{"formula": "CH3OH(a) → CH3O(a) + H(a) on the Mo(110) surface with a preadsorbed bromine density of 6.2 atoms/nm²", "case": "A = 1.12 nm²", "xc": "optB88-vdW//rev-vdW-DF2", "remark": "the same calculation in rev-vdW-DF2 missed its lab check on clean surfaces' barriers; any barrier to entering the layer is left out", "transition-state level on the energy profile, with the gas-phase reactant as zero [eV]": -0.41}
{"formula": "reaction Ru(C6H6)(chd)* → Ru(cyclo[CH2CHCHCHCHCH])(C6H6)* + H* on Ru(0001) precovered with 7.5 NH per nm²", "case": "1.59 nm² cell, chd: 1,3-cyclohexadiene", "xc": "RPBE//rev-vdW-DF2", "remark": "any barrier to entering the layer is left out", "transition-state level on the energy profile, with the gas-phase reactant as zero [eV]": 1.80}